Computed values

(101) surface of α-cristobalite SiO2 with 4.9 Q³ silanols/nm², band of the rock of CH3 bonded to Si (the 3rd highest in wavenumber of 3 such; one mode per cell) at the reacting site before the step O-SiMe3* + MgCp2 → O-Mg(C5H5)* + Si(C5H5)Me3 (earlier: SiMe3(NMe2) binds at O-H and loses NMe2 as HNMe2), simulation cell of 1.6 nm² | rev-vdW-DF2 (remark: such values missed their lab check in r2SCAN+rVV10; less sure, as it couples to atoms that were held) | harmonic vibrational wavenumber ν̃ 659 1/cm
β-Si3N4(0001) with 6.0 OH and 6.0 NH per nm², band of the rock of CH3 bonded to Si (mixed with the antisymmetric Si-C stretch of CH3 bonded to Si; the 2nd highest in wavenumber of 3 such; 2 modes per cell) at the reacting site after the step O-H* + SiMe3(NMe2) → O-SiMe3* + HNMe2, 1.5 nm² cell | DFT-PBEsol (remark: such values missed their lab check in r2SCAN+rVV10; the product may have lower forms) | harmonic freq. (intensity-weighted avg.) 742 1/cm
aminated monoclinic HfO2(001) with 3.8 bridging NH2 and 3.8 bridging OH per square nanometre, band of the Hf-N stretch of NH bonded to three Hf (mixed with the bend of NH bonded to three Hf; the higher in wavenumber of 2 such; one mode per cell) at the reacting site after the step N-H* + HfCl4 → N-HfCl3* + HCl, simulation cell of 1.1 nm² | DFT-PBEsol (remark: such values missed their lab check in r2SCAN+rVV10; the product may have lower forms) | harmonic vibrational wavenumber ν̃ 637 1/cm
zinc-blende GaAs (space group F-43m), gallium–carbon defect pair (GaAs–CAs), charge -1, Cs symmetry, local vibrational mode: the 2nd highest of 3 | DFT-r2SCAN (remark: the structure may be metastable in r2SCAN; a nearby empty level may soften the modes too much; may depend on the cell's size and k-points) | ω_harm 564 1/cm | harmonic frequency with ¹³C substituted for ¹²C at the defect C atom 543 1/cm
hydroxylated α-Al2O3(0001), with 15.3 bridging OH per nm², band of the O-H stretch of OH bonded to two Al (the higher in wavenumber of 2 such; 3 modes per cell) at the reacting site before the step O-H* + SiPh(OMe)3 → O-SiPh(OMe)2* + MeOH, 1.4 nm² cell | rev-vdW-DF2 (remark: such values missed their lab check in r2SCAN+rVV10) | harmonic freq. (intensity-weighted avg.) 3732 1/cm
zinc-blende InP, phosphorus–cadmium defect pair (PIn–CdIn), charge -1, C1 symmetry, local vibrational mode: the 5th highest of 10, mostly of atoms other than the defect's P, in a phonon gap | DFT-r2SCAN (remark: its lab check passed, but had no case like this) | ω_harm 273 1/cm
amorphous InGaZnO4 slab bearing 6.9 OH per square nanometer of surface, gain peak (mostly the O-H stretch of hydrogen-bonded OH bonded to Ga and In) in the infrared difference spectrum (after less before, reacting groups only, field normal to the surface, 20 cm-1 line width) of the step O-H* + O-AlCl2* → (O)2AlCl* + HCl (earlier: AlCl3 monomer binds at O-H and loses Cl as HCl), simulation cell of 1.2 nm² | r²SCAN+rVV10 (remark: such values missed their lab check in r2SCAN+rVV10; one small patch, and a learned potential made the glass; other bonds also changed, which the equation doesn't show; the product may have lower forms) | harmonic vibrational wavenumber ν̃ 2956 1/cm
H2S/zb-ZnS(110) (one molecule per top-layer Zn, 1/3 dissociated into SH and H), band of the wag of SH2 bonded to Zn (mixed with the rock of SH2 bonded to Zn; the 2nd highest in wavenumber of 3 such; one mode per cell) at the reacting site after the step S-H* + MoO2Cl2 → S-MoO2Cl* + HCl, simulation cell of 1.2 nm² | r²SCAN+rVV10 (remark: the product may have lower forms) | harmonic vibrational wavenumber ν̃ 546 1/cm | harmonic wavenumber with deuterium substituted for hydrogen 396 1/cm